amorphous phase of In-Ga-Zn-O with 1:3:2 cation stoichiometry, O atom (bonded to 1 Ga and 2 Zn at 1.83 to 1.95 Å), defect-free, melt-quenched sample 5
functional: r²SCAN
remark: such values missed their lab check; a learned potential made the glass
quadrupole coupling C_Q of ¹⁷O: 5.27 MHz
field-gradient asymmetry η: 0.47